First-principles data

At the r2SCAN and r2SCAN+rVV10 level, Be1 Hg1 Te2 (I4̄2d) shows a maximum polar-mode LO frequency ωLO of 450 cm-1.
According to r2SCAN+U and HSE06, huntite-type erbium iron borate (R32) has a maximum polar-mode LO frequency ωLO of 1428 cm-1.
At the r²SCAN level, CaNb4O11 (P6322) shows a maximum polar-mode LO frequency ωLO of 883 cm-1.
According to r2SCAN+U and PBEsol+U, Mo1 O9 Sr3 Ti2 (C2/m) has a maximum polar-mode LO frequency ωLO of 817 cm-1.
At the r2SCAN and r2SCAN+rVV10 level, bismuth sulfide (C2/m) shows a maximum polar-mode LO frequency ωLO of 290 cm-1.
According to r²SCAN, Al3 As4 In1 (P4̄3m) has a maximum polar-mode LO frequency ωLO of 382 cm-1.
According to r2SCAN+U and HSE06, Ba3 Fe2 O9 Te1 (P6₃mc) has a maximum polar-mode LO frequency ωLO of 742 cm-1.
At the r2SCAN and r2SCAN+rVV10 level, CHF₂KO₄S₂ (P2₁/c) shows a maximum polar-mode LO frequency ωLO of 3189 cm-1.
According to r2SCAN+U and HSE06, Ge2 Mg1 Ni1 O6 (C2/c) has a maximum polar-mode LO frequency ωLO of 890 cm-1.
According to r²SCAN, Bi3 Lu1 O6 (R3̄) has a maximum polar-mode LO frequency ωLO of 621 cm-1.
At the r2SCAN+U and HSE06 level, Ba1 Fe4 Lu1 O7 (P2₁) shows a maximum polar-mode LO frequency ωLO of 650 cm-1.
According to r²SCAN, Ga2 O6 Sr3 (I4/mmm) has a maximum polar-mode LO frequency ωLO of 696 cm-1.
According to r2SCAN+U and HSE06, goethite (iron oxyhydroxide) (Pnma) has a maximum polar-mode LO frequency ωLO of 3421 cm-1.
At the r2SCAN and r2SCAN+rVV10 level, F12 Ge5 (P2₁/c) shows a maximum polar-mode LO frequency ωLO of 693 cm-1.
According to r²SCAN, Be1 S2 Zn1 (R3m) has a maximum polar-mode LO frequency ωLO of 633 cm-1.
According to r2SCAN+U and HSE06, Fe3 H6 O14 Rb1 Se2 (R3̄m) has a maximum polar-mode LO frequency ωLO of 3618 cm-1.
According to r2SCAN and r2SCAN+rVV10, Ag1 In1 Mg2 Te4 (I4̄2m) has a maximum polar-mode LO frequency ωLO of 281 cm-1.
According to r2SCAN and r2SCAN+rVV10, Au6 K4 S5 (P6̄2c) has a maximum polar-mode LO frequency ωLO of 350 cm-1.
At the r²SCAN level, pyrochlore Nd₂Pt₂O₇ shows a maximum polar-mode LO frequency ωLO of 636 cm-1.
At the r²SCAN level, pyrochlore lutetium titanate (Fd3̄m) (remark: has imaginary modes) shows a maximum polar-mode LO frequency ωLO of 729 cm-1.
According to r2SCAN and r2SCAN+rVV10, Hg1 Se2 Zn1 (P4̄m2) has a maximum polar-mode LO frequency ωLO of 223 cm-1.
According to r²SCAN, Ge1 K1 Li3 O4 (P1̄) has a maximum polar-mode LO frequency ωLO of 809 cm-1.
According to r²SCAN, Ba3 P14 (P2₁/c) has a maximum polar-mode LO frequency ωLO of 465 cm-1.
At the r2SCAN and r2SCAN+rVV10 level, K2S2 (P-62m) shows a maximum polar-mode LO frequency ωLO of 229 cm-1.